Compound & Symmetry & Functional & Remark & Result \\
\hline
Al$_2$InP$_2$Sb & P3m1 & DFT-r2SCAN & - & lattice parameter along the a axis 4.098 Å; c 10.24 Å \\
Mn2FeNiGe2 & Amm2 & DFT-r2SCAN & doubtful & volume 12.9 A^3/atom \\